Calculated properties

## the gas-phase reaction W(CO)5(py) → W(CO)4(py) + CO, py: pyridine
r²SCAN-D4//PBE0-D3(BJ) results
remark: this method missed its lab check
BDE at 298 K: 189.1 kJ/mol

## gas-phase reaction SiMe(NMe2)3 → SiMe(NMe2)2 + NMe2
PBE0-D3(BJ) results
remark: not checked against measurements
BDE at 298 K: 385.3 kJ/mol
ΔS$_{rxn}$ at 298 K and 1 bar: 208 J/(mol K)

## gas-phase reaction VOBr3 → VOBr2 + Br
ωB97M-V//PBE0-D3(BJ) results
remark: unsure, as CCSD(T) disagrees
BDE at 298 K: 219.9 kJ/mol
Gibbs energy change on reaction at 298 K and 1 bar: 175 kJ/mol
Gibbs energy change on reaction at 500 K and 1 bar: 145 kJ/mol
Gibbs energy change on reaction at 700 K and 1 bar: 115 kJ/mol

## the gas-phase reaction Pd(Me-amd)2 → Pd(Me-amd) + Me-amd, Me-amd: N,N'-dimethylacetamidinato
r²SCAN-D4//PBE0-D3(BJ) results
remark: not checked against measurements
BDE at 298 K: 337.1 kJ/mol